Simulation summary

Calculations on Al(C2H5)3 adsorbed on Al/Co-terminated CoAl(110) precovered with 4.4 C2H5 per nm² (0.91 nm² cell) with RPBE//rev-vdW-DF2 (remark: the same calculation in rev-vdW-DF2 missed its lab check on clean surfaces; an adsorbed state may be short-lived; it may split as it lands) yield an adsorption energy (negative if bound) of 0.48 eV.

With ωB97M-V//r2SCAN+rVV10, we obtain for Hf(NEtMe)4 adsorbed on bare β-Si3N4(0001) (coverage 0.67 per nm², intact) (remark: not checked against measurements; partly dissociated, with a bond stretched by over 18%; the surface is metastable, as it has a lower form) an adsorption energy (negative if bound) of -8.82 eV.

With RPBE//rev-vdW-DF2, we obtain for Mo(N(CH3)2)4 adsorbed on Mo(321) precovered with 5.4 CH3 per nm² (1.67 nm² cell) (remark: the same calculation in rev-vdW-DF2 missed its lab check on clean surfaces; the layer rearranges into a higher form than its reference, and a lower one may exist; the search may have missed a lower arrangement of the layer) an adsorption energy (negative if bound) of 2.21 eV.

With optB88-vdW//rev-vdW-DF2, we obtain for the cyclo-CH2CH2CH2CH2CHCH adsorption structure on RuAl(110) with Al/Ru surface termination (remark: the same calculation in rev-vdW-DF2 missed its lab check) an adsorption energy (negative if bound) of -1.25 eV and a formation energy (against CH4(g) and H2(g)) of 3.96 eV.

Calculations on an atom of bromine bound to the aluminum-terminated (110) face of Al3Ta already covered with 9.3 carbon atoms per square nanometer (slab cell with a surface area of 1.4 nm²) with r2SCAN+rVV10//rev-vdW-DF2 (remark: the same calculation in rev-vdW-DF2 missed its lab check on clean surfaces; the surface itself rearranges; the layer has a lower arrangement that the search missed; the search may have missed a lower arrangement of the layer; may include a further rebuilding of the surface) yield an adsorption energy (negative if bound) of -4.54 eV.

Calculations on W(CH3)6 adsorbed on the silicon-terminated (112) face of tetragonal WSi2 already carrying 14.5 silicon adatoms per square nanometer (slab cell with a surface area of 1.24 nm²) with optB88-vdW//rev-vdW-DF2 (remark: the same calculation in rev-vdW-DF2 missed its lab check on clean surfaces; an adsorbed state may be short-lived; the search may have missed a lower arrangement of the layer) yield an adsorption energy (negative if bound) of -0.79 eV.

With r2SCAN+rVV10//rev-vdW-DF2, we obtain for HI adsorbed on Si-terminated NiSi2(111) precovered with 15.6 Si per nm² (1.15 nm² cell) (remark: the same calculation in rev-vdW-DF2 missed its lab check on clean surfaces; an adsorbed state may be short-lived) an adsorption energy (negative if bound) of -0.24 eV and a change in adsorption energy from the clean surface (positive if weaker) of 0.03 eV.

Calculations on CoH(PF3)4(ads) on CoSi2(111) with Si termination and a precoverage of 6.1 Si/nm² (slab cell with a surface area of 1.49 nm²) with optB88-vdW//rev-vdW-DF2 (remark: the same calculation in rev-vdW-DF2 missed its lab check on clean surfaces) yield an adsorption energy (negative if bound) of -0.92 eV and a change in adsorption energy from the clean surface (positive if weaker) of -0.17 eV.

Calculations on HI(ads) on TaSi2(10-12) with Si termination and a precoverage of 7.9 Si/nm² (slab cell with a surface area of 1.53 nm²) with optB88-vdW//rev-vdW-DF2 (remark: the same calculation in rev-vdW-DF2 missed its lab check on clean surfaces) yield an adsorption energy (negative if bound) of -0.42 eV and a change in adsorption energy from the clean surface (positive if weaker) of -0.05 eV.

With ωB97M-V//r2SCAN+rVV10, we obtain for NF3 adsorbed on bare hexagonal La2O3(0001) (coverage 0.83 per nm², intact) (remark: not checked against measurements; at best metastable, as a reacted form is lower in r2SCAN+rVV10) an adsorption energy (negative if bound) of -0.33 eV.

With rev-vdW-DF2, we obtain for O3 on chd-precovered Ru(0001) (1.3 chd/nm²) (1.59 nm² cell, chd: 1,3-cyclohexadiene) (remark: this method missed its lab check on clean surfaces; includes a transfer of charge that depends on the cell, and is probably overstated; an adsorbed state may be short-lived; only a state on top of the layer, and a chemisorbed one may have been missed; it may split as it lands; the search may have missed a lower arrangement of the layer) an adsorption energy (negative if bound) of -0.90 eV.

With r2SCAN+rVV10, we obtain for CO adsorbed on bare tetragonal SrTiO3(001), SrO-ended (coverage 0.83 per nm², intact) (remark: the real surface's reconstruction is left out; a bond of the surface opens) an adsorption energy (negative if bound) of -1.18 eV.

With rev-vdW-DF2, we obtain for Al(C2H5)Br2 adsorbed on Al-terminated D023-ZrAl3(110) (remark: this method missed its lab check) an adsorption energy (negative if bound) of -2.10 eV and a formation energy (against Al(s), HBr(g), CH4(g) and H2(g)) of -2.84 eV.

With rev-vdW-DF2//r2SCAN+rVV10, we obtain for MoF6 adsorbed on fluorinated bixbyite Y2O3(111), with 3.1 bridging F per nm² (coverage 0.52 per nm², intact) (remark: not checked against measurements; partly dissociated, with a bond stretched by over 18%; a bond of the surface opens) an adsorption energy (negative if bound) of -2.42 eV.

Calculations on Cu(hfac)(cod) adsorbed on Al-terminated θ-CuAl2(001) precovered with 21.9 Cu per nm² (1.83 nm² cell, cod: 1,5-cyclooctadiene, hfac: hexafluoroacetylacetonate) with rev-vdW-DF2 (remark: this method missed its lab check on clean surfaces; the surface itself rearranges; the layer rearranges into a lower form than its reference; an adsorbed state may be short-lived; it may split as it lands; the layer is metastable) yield an adsorption energy (negative if bound) of -2.08 eV.

Calculations on Ti(OiPr)4 adsorbed on a free monolayer of WS2 (0.72 intact molecules per nm²) with rev-vdW-DF2//r2SCAN+rVV10 (remark: not checked against measurements) yield an adsorption energy (negative if bound) of -0.94 eV.

Calculations on AlHI2 on the Al/Cu-terminated η2-CuAl(001) surface, with a the longest and b the shortest cell axis with rev-vdW-DF2 (remark: this method missed its lab check) yield an adsorption energy (negative if bound) of -2.30 eV and a formation energy (against Al(s), HI(g) and H2(g)) of -3.72 eV.

Calculations on SiMe2Cl2 adsorbed on bare monoclinic HfO2(-111) (coverage 0.76 per nm², intact) with HSE06-D3//r2SCAN+rVV10 (remark: not checked against measurements; at best metastable, as a reacted form is lower in r2SCAN+rVV10) yield an adsorption energy (negative if bound) of -1.02 eV.

Calculations on CO* on Si-terminated RhSi(011) (MnP prototype, b < a < c) at a preadsorbed Cl coverage of 2.5 nm⁻² (slab cell with a surface area of 1.58 nm²) with rev-vdW-DF2 (remark: this method missed its lab check on clean surfaces) yield an adsorption energy (negative if bound) of -1.37 eV and a change in adsorption energy from the clean surface (positive if weaker) of -0.09 eV.

Calculations on hexafluorobutadiene adsorbed on hydroxylated β-Ga2O3(010), with 5.8 terminal OH and 5.8 bridging OH per nm² (0.73 intact molecules per nm²) with r2SCAN+rVV10 (remark: not checked against measurements) yield an adsorption energy (negative if bound) of -0.68 eV.

With rev-vdW-DF2, we obtain for SiCl3OC(CH3)(CHC(CH3)(O)) adsorbed on Sc/Si-terminated ScSi(010) (axes c < a < b) (remark: this method missed its lab check; a lower, chelated state may have been missed) an adsorption energy (negative if bound) of -3.35 eV and a formation energy (against CH4(g), H2O(g), SiH4(g), HCl(g) and H2(g)) of -0.84 eV.

With RPBE-D3//r2SCAN+rVV10, we obtain for EtOH adsorbed on Ge(110), with one H on each top Ge atom (0.74 intact molecules per nm²) (remark: not checked against measurements) an adsorption energy (negative if bound) of -0.25 eV.

With rev-vdW-DF2//r2SCAN+rVV10, we obtain for Ti(OiPr)4 adsorbed on fluorinated bixbyite In2O3(111), with 3.4 bridging F per nm² (0.56 intact molecules per nm²) (remark: not checked against measurements; a bond of the surface opens) an adsorption energy (negative if bound) of -2.23 eV.

Calculations on CF2 on AlN(0001), top Al atoms three-quarters OH-terminated and one-quarter H2O-terminated (1.00 intact molecules per nm²) with ωB97M-V//r2SCAN+rVV10 (remark: not checked against measurements; the slab has an unscreened polarization field; the surface is metastable, as it has a lower form; at best metastable, as a reacted form is lower in r2SCAN+rVV10) yield an adsorption energy (negative if bound) of -0.26 eV.

Calculations on InMe3 adsorbed on bare Au(111) (0.86 intact molecules per nm²) with vdW-DF2 (remark: the same calculation in r2SCAN+rVV10 missed its lab check; the real surface's reconstruction is left out; at best metastable, as a reacted form is lower in r2SCAN+rVV10) yield an adsorption energy (negative if bound) of -0.59 eV.

Calculations on H2O on acac-precovered Ir(211) (1.6 acac/nm²) (1.82 nm² cell, acac: acetylacetonate) with rev-vdW-DF2 (remark: this method missed its lab check on clean surfaces; the layer rearranges into a lower form than its reference; the search may have missed a lower arrangement of the layer) yield an adsorption energy (negative if bound) of -0.82 eV.

With RPBE-D3//r2SCAN+rVV10, we obtain for CF4/α-cristobalite SiO2(101) with 4.9 F nm⁻² (0.61 intact molecules per nm²) (remark: not checked against measurements) an adsorption energy (negative if bound) of -0.12 eV.

Calculations on SiH(CH3)3 adsorbed on the bare (110) surface of Ta (0.81 intact molecules per nm²) with r2SCAN+rVV10 (remark: this method missed its lab check; at best metastable, as a reacted form is lower in r2SCAN+rVV10) yield an adsorption energy (negative if bound) of -0.85 eV.

Calculations on SiH2(NHtBu)2 adsorbed on bare rutile TiO2(110) (0.65 intact molecules per nm²) with r2SCAN+rVV10 (remark: not checked against measurements; depends on the slab's thickness; at best metastable, as a reacted form is lower in r2SCAN+rVV10) yield an adsorption energy (negative if bound) of -2.03 eV.

With r2SCAN+rVV10, we obtain for SiH2Cl2* on rutile GeO2(110) fluorinated with 5.6 on-top and 5.6 bridging F per nm² (0.93 intact molecules per nm²) (remark: not checked against measurements; depends on the slab's thickness; at best metastable, as a reacted form is lower in r2SCAN+rVV10) an adsorption energy (negative if bound) of -0.36 eV.

Calculations on Ni(iPr-dad)2 adsorbed on Al/Ni-terminated NiAl(110) precovered with 21.9 Ni per nm² (1.64 nm² cell, iPr-dad: 1,4-diisopropyl-1,4-diazabutadiene) with RPBE//rev-vdW-DF2 (remark: the same calculation in rev-vdW-DF2 missed its lab check on clean surfaces) yield an adsorption energy (negative if bound) of 0.78 eV.

Calculations on ZnEt2 adsorbed on hydroxylated rutile SnO2(110), with 4.7 terminal OH and 4.7 bridging OH per nm² (0.78 intact molecules per nm²) with rev-vdW-DF2//r2SCAN+rVV10 (remark: not checked against measurements; the gap nearly closes, so it's sensitive to the cell and method; depends on the slab's thickness; at best metastable, as a reacted form is lower in r2SCAN+rVV10) yield an adsorption energy (negative if bound) of -0.50 eV.